Simulation summary

With PBEsol+D3, we obtain for rhombohedral ordered CdSe₀.₄Te₀.₆ (No. 160) (+3.38% shear strain between [1-100] and [11-20]) an energy relative to the unstrained cell of 1.344 meV/atom and a shear stress of 0.464 GPa.
With LDA, we obtain for hexagonal Cd₂Th (No. 191) (remark: without LO-TO splitting) a highest zone-center phonon of 153 cm⁻¹.
With PBE+D3, we obtain for Ag2Hg2Cl3Br (Pmm2) a density of states within about 0.2 eV of the Fermi level of 0.132 states/eV per atom.
Calculations on TaW3Se4Te4 (P3m1) with LDA yield a density of states within about 0.4 eV of the Fermi level of 0.219 states/eV per atom.